a mean-field microkinetic model on rev-vdW-DF2 (worse than guessing on published processes) predicts that thermal ALD of Ru on Ru(10-15) from Ru(dmbd)(CO)3, then O3 (doses: 10 Pa for 2 s then 100 Pa for 10 s, with 5 s purges, dmbd: 2,3-dimethylbutadiene) (remark: this model missed its lab check; every site acts as a step edge in the model; the precursor already loosens a ligand as it lands; the model has no sink for the precursor's carbon, so any that stays limits growth; saturation is unsure, as dense layers rebuild the surface; rests on which adsorbates are assumed to crowd each other; the precursor may go on decomposing, so the real window may end far lower; the film may be impure; the window has gaps) has a lower limit of the ALD temperature window (scanned from 50 to 400 °C) of 100 °C.

a mean-field microkinetic model on rev-vdW-DF2 (worse than guessing on published processes) predicts that atomic layer deposition (thermal) of copper on Cu(111) from Cu(hfac)2 and then H₂O₂ (doses: 10 Pa for 2 s then 100 Pa for 10 s, with 5 s purges, hfac: hexafluoroacetylacetonate) (remark: this model missed its lab check; the precursor already loosens a ligand as it lands; the model has no sink for the precursor's carbon, so any that stays limits growth; saturation is unsure, as dense layers rebuild the surface; rests on which adsorbates are assumed to crowd each other; the precursor may go on decomposing, so the real window may end far lower; the film may be impure) has a lower limit of the ALD temperature window (scanned from 50 to 400 °C) of 250 °C.

a mean-field microkinetic model on rev-vdW-DF2 (worse than guessing on published processes) predicts that thermal ALD of W on W(110) using W(CH₃)₆ and H₂O₂ (doses: 10 Pa for 2 s then 100 Pa for 10 s, with 5 s purges) (remark: this model missed its lab check; the model has no sink for the precursor's carbon, so any that stays limits growth; saturation is unsure, as dense layers rebuild the surface; rests on which adsorbates are assumed to crowd each other; the precursor may go on decomposing, so the real window may end far lower; the film may be impure) has a lower limit of the ALD temperature window (scanned from 50 to 400 °C) of 175 °C.

a mean-field microkinetic model on r2SCAN+rVV10//rev-vdW-DF2 (worse than guessing on published processes) gives thermal atomic layer deposition of Ir on Ir(111) using IrH(PF₃)₄, HI and H₂, pulsed in that order (doses: 10 Pa for 2 s then 100 Pa for 10 s then 100 Pa for 10 s, with 5 s purges) (remark: this model missed its lab check; near this end, growth that counts as self-limited may still rise with the dose) a lower limit of the ALD temperature window (scanned from 50 to 400 °C) of 375 °C and a highest temperature of the ALD window, scanned from 50 to 400 °C of 375 °C.

a mean-field microkinetic model on rev-vdW-DF2 (worse than guessing on published processes) predicts that the ABC-type thermal ALD process MeCpRh(CHD) → O₃ → H₂ for Rh on Rh(100) (doses: 10 Pa for 2 s then 100 Pa for 10 s then 100 Pa for 10 s, with 5 s purges, chd: 1,3-cyclohexadiene) (remark: this model missed its lab check; the model has no sink for the precursor's carbon, so any that stays limits growth; saturation is unsure, as dense layers rebuild the surface; the precursor may go on decomposing, so the real window may end far lower; the film may be impure) has a lower limit of the ALD temperature window (scanned from 50 to 400 °C) of 150 °C.